Simulation summary

Sn2S2SeTe (P3m1), -1% uniaxial strain along [1-100] by r2SCAN+rVV10 => density of states N(E) averaged over approximately EF ± 0.2 eV 0.189 states/eV per atom
Pd2NiGe4 (R-3m) by DFT-PBEsol => density of states N(E) averaged over approximately EF ± 0.2 eV 0.390 states/eV per atom, G_VRH 36.40 GPa, Hill-averaged Young's modulus 99.83 GPa, elastic tensor component C11 162.3 GPa, elastic tensor component C12 115.3 GPa, elastic tensor component C13 95.96 GPa
Hf2Ti2CN3 (P4mm) by optB88-vdW => density of states N(E) averaged over approximately EF ± 0.2 eV 0.328 states/eV per atom
LuNi2B2C (I4/mmm) by DFT-HSE06 => density of states N(E) averaged over approximately EF ± 0.2 eV 0.383 states/eV per atom
PdIn (Pm-3m), uniaxially strained by +2.25% along [111] by LDA+SOC => density of states N(E) averaged over approximately EF ± 0.2 eV 0.347 states/eV per atom, mean carrier speed at the Fermi energy 10.03 10⁵ m/s, strain energy 3.712 meV per atom, uniaxial stress σ (positive in tension) 3.185 GPa
NiGa2Al6 (P-62m) by AM05 => density of states N(E) averaged over approximately EF ± 0.2 eV 0.227 states/eV per atom
Ti2CP (P63/mmc) by DFT (LDA) => density of states N(E) averaged over approximately EF ± 0.2 eV 0.601 states/eV per atom
BaLa2Au (P4mm) by AM05 => density of states N(E) averaged over approximately EF ± 0.2 eV 1.279 states/eV per atom, mean carrier speed at the Fermi energy 2.717 10⁵ m/s
Hf2GaAs3 (P-4m2) by DFT-r2SCAN => density of states N(E) averaged over approximately EF ± 0.2 eV 0.297 states/eV per atom, Drude plasma energy ħω_p averaged over directions 4.288 eV, intraband plasma frequency ωp (E ∥ ab) 4.974 eV, ωp ∥ c 2.383 eV, direction-averaged ρλ 19.26 10⁻¹⁶ Ω m², bulk resistivity × MFP, basal plane 14.50 10⁻¹⁶ Ω m²
Sn2Si3 (R3m) by AM05 => density of states N(E) averaged over approximately EF ± 0.2 eV 0.028 states/eV per atom
YOs2GeAs (I4mm) by DFT-PBEsol => density of states N(E) averaged over approximately EF ± 0.2 eV 0.402 states/eV per atom, G_VRH 77.90 GPa, Hill-averaged Young's modulus 202.5 GPa, elastic tensor component C11 275.9 GPa, elastic tensor component C12 109.3 GPa, elastic tensor component C13 120.9 GPa
Cd3SnS4 (P4/mmm) by DFT-HSE06 => density of states N(E) averaged over approximately EF ± 0.2 eV 0.073 states/eV per atom, G_VRH 32.72 GPa, Hill-averaged Young's modulus 85.18 GPa, elastic tensor component C11 105.6 GPa, elastic tensor component C12 61.03 GPa, elastic tensor component C13 45.09 GPa
Pd3In2 (P-3m1) by MS1 => density of states N(E) averaged over approximately EF ± 0.2 eV 0.472 states/eV per atom
Pd3CuZn2 (P4/mmm) by r2SCAN-L => density of states N(E) averaged over approximately EF ± 0.2 eV 0.287 states/eV per atom
Nb2TiSiC4 (P3m1), +3% shear, axes [1-100] and [0001] by DFT-HSE06 (remark: doubtful: the k-mesh, or the interpolation on it, may be too coarse) => density of states N(E) averaged over approximately EF ± 0.2 eV 0.312 states/eV per atom
Zr4CdGa (I422), uniaxially strained by +1% along [110] by HSEsol+SOC => density of states N(E) averaged over approximately EF ± 0.2 eV 0.561 states/eV per atom, strain energy 0.918 meV per atom, uniaxial stress σ (positive in tension) 1.408 GPa
ordered W0.5Mo0.5SiC2 (P3m1), uniaxially strained by +1% along [0001] by WC => density of states N(E) averaged over approximately EF ± 0.2 eV 0.404 states/eV per atom
Mg2NiPd (Fm-3m), on the lattice of Mg2NiCu by vdW-DF-C09 => density of states N(E) averaged over approximately EF ± 0.2 eV 0.503 states/eV per atom, mean carrier speed at the Fermi energy 5.914 10⁵ m/s, largest local spin magnetic moment μ_spin 0.000 μ_B
rock-salt InTe, (111) in-plane biaxial strain of -1.2% by rSCAN => density of states N(E) averaged over approximately EF ± 0.2 eV 0.472 states/eV per atom, mean carrier speed at the Fermi energy 9.613 10⁵ m/s, strain energy 1.734 meV per atom, average in-plane normal stress (+ tensile, − compressive) -0.777 GPa
Ir2Mg3 (P-3m1) by BEEF-vdW => density of states N(E) averaged over approximately EF ± 0.2 eV 0.927 states/eV per atom
Hf3TiC2Si2 (P3m1) by HISS => density of states N(E) averaged over approximately EF ± 0.2 eV 0.255 states/eV per atom
SrZn2Al2 (I4/mmm) by DFT-HSE06 => density of states N(E) averaged over approximately EF ± 0.2 eV 0.297 states/eV per atom
Mn2CoGa (P4mm), lattice parameters set to Mn2CoAl values by DFT-PBEsol (remark: doubtful) => density of states N(E) averaged over approximately EF ± 0.2 eV 0.467 states/eV per atom, mean carrier speed at the Fermi energy 1.938 10⁵ m/s, spin polarization ratio near the Fermi energy 73.61 %, largest local spin magnetic moment μ_spin 2.230 μ_B
ordered Sn0.25Si0.25Ge0.5 (P3m1), external pressure of 4.5 GPa by PBEsol+SOC => density of states N(E) averaged over approximately EF ± 0.2 eV 0.121 states/eV per atom